Simulation summary

| Formula | Space group | Functional | Result |
|---|---|---|---|
| Mg2Ag6In | #136 | r2SCAN meta-GGA | occupation n_4d per Ag atom 9.9; band center ε_4d − EF of occupied Ag states -5.17 eV; occupation n_5s per In atom 1.5; band center ε_5s − EF of occupied In states -6.02 eV; occupation n_5p per In atom 3.1; band center ε_5p − EF of occupied In states -3.17 eV |
| Ba6AsTe2Br3 | #12 | r²SCAN+rVV10 | ωp 2.99 eV; Fermi velocity vF (rms) 6.13 ×10⁵ m/s; electrical resistivity times electron MFP 34.5 ×10⁻¹⁶ Ω m²; minimum plasma frequency 2.81 eV; ħω_p (max) 3.11 eV; electrical resistivity times electron mean free path (ρ·λ) for transport along the best axis 32.6 ×10⁻¹⁶ Ω m² |
| C16H16O14U | #2 | r²SCAN+rVV10 shifted to the HSE06 gap | long-wavelength refractive index 1.82; electronic part of the relative permittivity (εel) 3.30; refractive index at 589 nm 1.88; long-wavelength Δn 0.413; birefringence at 589 nm 0.496; Abbe value 16 |
| Hf2Zn2In | #127 | r2SCAN meta-GGA | shortest Zn–Zn bond length 2.42 Å; Zn–In nearest-neighbor distance 2.64 Å; Hf–Zn nearest-neighbor distance 2.84 Å |
| CsCr2ZrO8 | #164 | HSE06 hybrid DFT | calculated E_gap 0.16 eV |
| La2Rh2O7 | #227 | r2SCAN meta-GGA | L* value 58; a* -4; yellowness (b*) -8; CIELAB chroma C* 9 |
| Fr2CoSe2 | #72 | r²SCAN+rVV10 | conduction-band density-of-states effective mass 7.0 m_e; Nc at 300 K 4.6e+20 per cm³; energy of the next same-spin conduction band above the lowest conduction band 0.00 eV; hole effective mass mp* 4.1 m_e; effective hole mass for density of states calculations 6.8 m_e; 300 K effective density of valence-band states NV 4.5e+20 per cm³ |
| Sr2Rh3PtSn4 | #115 | r2SCAN meta-GGA | mean Bader basin volume V_Bader of Sr 18.9 Å^3; mean Bader basin volume V_Bader of Rh 24.1 Å^3; mean Bader basin volume V_Bader of Pt 25.7 Å^3; mean Bader basin volume V_Bader of Sn 22.3 Å^3 |